| Compound | Symmetry | System | Theory | Remark | Surface energy σ [J m-2] |
|---|---|---|---|---|---|
| FeCo5Ni12 (100) | Cmmm | 10.4-Å-thick slab | MEAM (force field) | - | 1.98 |
| Ir2Co2NiAl5 (110) | P2/m | 10.6-Å-thick slab | BEEF-vdW | doubtful: it includes the strain energy of another functional's geometry | 2.57 |
| TaWMo2C4 (11-20) | P3m1 | 4.4-Å-thick slab | vdW-DF3-opt2 | doubtful: it includes the strain energy of another functional's geometry | 3.71 |
| aluminum vanadate (110) | Cmcm | 9.1-Å-thick slab | r²SCAN-L | doubtful: it includes the strain energy of another functional's geometry | 1.48 |
| MoAlN2 (11-20) | P3m1 | 9.0-Å-thick slab | r²SCAN+SOC | doubtful: it includes the strain energy of another functional's geometry | 1.18 |
| Mg2SeTe | I-42d | (110) surface, 4.4 Å film | r2SCAN | - | 0.38 |
| TiMnPtAl (110) | F-43m | 4.2-Å-thick slab | MACE-MPA-0 (machine-learned potential) | - | 1.71 |
| In2GaAlSe6 (010) | C2/c | 8.2-Å-thick slab | r2SCAN | - | 0.23 |
| HgZn2Se3 (010) | Cc | 12.3-Å-thick slab | LDA | doubtful: it includes the strain energy of another functional's geometry | 0.48 |
| Pd2NiGe4 (11-20) | R-3m | 9.6-Å-thick slab | HSE12s | doubtful: it includes the strain energy of another functional's geometry | 0.98 |
| Zr4AsN2S (11-20) | P-6m2 | 6.8-Å-thick slab | vdW-DF2 | doubtful: it includes the strain energy of another functional's geometry | 1.41 |
| MgCu5 (100) | C2/m | 11.6-Å-thick slab | r²SCAN+rVV10 | - | 2.04 |
| Nb2W2Mo3 | C2/m | (001) surface, 7.0 Å film | PBEsol | - | 3.66 |
| laurionite-type BaHOCl (010) | - | 9.5-Å-thick slab | r2SCAN | - | 0.29 |
| NbCoGe (100) | Pnma | 9.4-Å-thick slab | vdW-DF3-opt2 | doubtful: it includes the strain energy of another functional's geometry | 2.88 |
| Ir2AuZn3 (110) | P4/mmm | 6.5-Å-thick slab | PBEsol | - | 1.68 |
| Y4AgAl3 (110) | P4/mmm | 10.0-Å-thick slab | HSE06 | doubtful: it includes the strain energy of another functional's geometry | 1.13 |
| HfPdAgAl (110) | F-43m | 11.4-Å-thick slab | rev-vdW-DF2 | - | 1.61 |
| BaMg2AuZn (100) | I4mm | 4.5-Å-thick slab | PBEsol | - | 0.73 |
| LaY4Se5 | R-3m | (11-20) surface, 6.1 Å film | HSE06 | doubtful: it includes the strain energy of another functional's geometry | 0.87 |
| Rh2CoSe6 (100) | C2/m | 9.1-Å-thick slab | MACE-MPA-0 (machine-learned potential) | - | 0.47 |
| Ti4Fe | I4/m | (100) surface, 14.1 Å film | HSE06 | doubtful: it includes the strain energy of another functional's geometry | 2.61 |
| SrCu2SiS4 | I-42m | (100) surface, 6.1 Å film | SG4 | doubtful: it includes the strain energy of another functional's geometry | 0.37 |
| Rh3Cu | P-6m2 | (11-20) surface, 8.0 Å film | r²SCAN+SOC | doubtful: it includes the strain energy of another functional's geometry | 2.32 |
| CoPtNi2 | I4/mmm | (100) surface, 5.4 Å film | PBEsol | - | 2.58 |
| Sc2InN3 (010) | Pmmn | 9.1-Å-thick slab | PET-OMAD-S (machine-learned potential) | - | 1.09 |
| La8PtAu2 | C2/m | (110) surface, 15.0 Å film | r²SCAN+D3(BJ) | doubtful: it includes the strain energy of another functional's geometry | 1.05 |
| W2Mo3 (110) | I4/mmm | 4.4-Å-thick slab | r²SCAN+SOC | - | 3.10 |
| Mg4NiCu (101) | P4/mcc | 6.0-Å-thick slab | MACE-MPA-0 (machine-learned potential) | - | 0.91 |
| Ba3Pd7In2 (100) | C2/m | 9.4-Å-thick slab | PBEsol | - | 0.95 |
| CaYPt2 (110) | P4/mmm | 9.8-Å-thick slab | r2SCAN | - | 1.01 |
| Ag3Cu | R-3m | (11-20) surface, 4.2 Å film | vdW-DF-cx | doubtful: it includes the strain energy of another functional's geometry | 1.56 |